Computed values

crystal & space group & system & functional & remark & result \\
\hline
c-boron monoarsenide & - & H_i–H_i pair, charge 0, C3v symmetry, local vibrational mode: the 2nd highest of 6, mainly a stretch of As-H & r2SCAN & the cell may be too small & fractional contribution to the mode kinetic energy from the defect's hydrogen closest to arsenic 0.98; angle between ⟨111⟩ and the displacement of the defect H atom closest to As 0 deg \\
4H-SiC & P63mc & F on C's site, 4H polytype, charge 0, Cs symmetry, local vibrational mode: the only one, mainly a stretch of Si-F, in a phonon gap & r2SCAN & - & fraction of the mode's kinetic energy localized on the defect's F atom 0.38; fractional contribution to the mode kinetic energy from a Si neighbour 1.65 Å away from the F of the defect 0.36; fraction of the mode's kinetic energy on a nearby C atom 0.06; polar angle θ of the displacement relative to c (defect F) 13 deg \\
zinc monoxide & - & N_O–H_i pair, charge 0, Cs symmetry, local vibrational mode: the 3rd highest of 3, a bend or wag of H across its bond to N & r2SCAN & - & fraction of the mode's kinetic energy localized on the defect's H atom 0.91; fraction of the mode's kinetic energy localized on the defect's N atom 0.03; fractional contribution to the mode kinetic energy from a Zn neighbour 2.03 Å away from the N of the defect 0.02; polar angle θ of the displacement relative to c (defect H) 19 deg \\
elemental silicon & - & Li_i–O_i pair, charge +1, Cs symmetry, local vibrational mode: the 3rd highest of 4, mainly a stretch of O-Li & r2SCAN & - & fraction of the mode's kinetic energy localized on the defect's Li atom 0.61; fraction of the mode's kinetic energy localized on the defect's O atom 0.22; fractional contribution to the mode kinetic energy from a Si neighbour 2.49 Å away from the Li of the defect 0.03; fractional contribution to the mode kinetic energy from a Si neighbour 2.50 Å away from the Li of the defect 0.03; fraction of the mode's kinetic energy on a Si atom 1.65 Å from the defect's O atom (larger fraction of 2 such atoms) 0.03; kinetic energy fraction of the mode localized on the smaller contributor of the 2 Si neighbors at 1.65 Å from the defect O 0.02 \\
ordered Hf0.5Zr0.5O2 & Pc & Sc_Hf–H_i pair, polar orthorhombic phase, Hf and Zr in alternate (001) planes, charge +1, C1 symmetry, local vibrational mode: the 2nd highest of 3, a bend or wag of H across its bond to O & r2SCAN & - & fraction of the mode's kinetic energy localized on the defect's H atom 0.92; mode kinetic energy fraction on O at 0.98 Å from the defect's H 0.04 \\
beta-trisilicon tetranitride & P63/m & Ti_Si–H_i pair, charge +1, C1 symmetry, local vibrational mode: the 3rd highest of 4, a bend or wag of H across its bond to N & r2SCAN & - & fraction of the mode's kinetic energy localized on the defect's H atom 0.89; mode kinetic energy fraction on N at 1.07 Å from the defect's H 0.06; polar angle θ of the displacement relative to c (defect H) 85 deg \\
monoclinic zirconium oxide & P21/c & Nb_Zr–H_i pair, charge -1, C1 symmetry, local vibrational mode: the 3rd highest of 3 & r2SCAN & - & fraction of the mode's kinetic energy localized on the defect's H atom 0.86; fraction of the mode's kinetic energy on a nearby O atom 0.09 \\
monoclinic HfO2 & P21/c & interstitial N next to interstitial N, charge +2, at a 3-fold site of O, C1 symmetry, local vibrational mode: the 2nd highest of 4 & r2SCAN & - & proportion of the vibrational mode's kinetic energy carried by the other atom of the defect's N pair 0.66; mode kinetic energy fraction on O at 1.31 Å from the defect's N 0.29; kinetic energy distribution (KED) fraction for one of the two N atoms in the defect 0.02 \\
gallium mononitride & - & N_i, charge 0, Cs symmetry, local vibrational mode: the highest of 4, mainly a stretch of N-N & r2SCAN & - & normalised kinetic energy distribution (KED) weight in the mode for a neighbouring N atom 1.35 Å away from the defect's N 0.51; fraction of the mode's kinetic energy localized on the defect's N atom 0.48; polar angle θ of the displacement relative to c (defect N) 47 deg \\
hafnon (hafnium(IV) silicate) & - & Vac_O–H_i pair, charge +1, Cs symmetry, local vibrational mode: the highest of 2, mainly a stretch of Si-H & r2SCAN & the H fills the vacancy & fraction of the mode's kinetic energy localized on the defect's H atom 0.98; polar angle θ of the displacement relative to c (defect H) 59 deg \\
zinc-blende Si0.5Ge0.5 & F-43m & Vac_Si–H_i pair, an ordered alloy, charge 0, Cs symmetry, local vibrational mode: the 2nd highest of 3, a bend or wag of H across its bond to Ge & r2SCAN & - & fraction of the mode's kinetic energy localized on the defect's H atom 0.92; tilt of the defect H atom's oscillation direction away from ⟨110⟩ 14 deg \\
bixbyite In2O3 & Ia-3 & N on O's site next to Si on In's site, charge 0, C1 symmetry, local vibrational mode: the 6th highest of 7 found about its light atoms, in a phonon gap & r2SCAN & the structure may be metastable in r2SCAN & mode kinetic energy fraction on In at 2.21 Å from the defect's N 0.03; fraction of the mode's kinetic energy on a nearby O atom 0.03; mode kinetic energy fraction on In at 2.20 Å from the defect's N 0.02 \\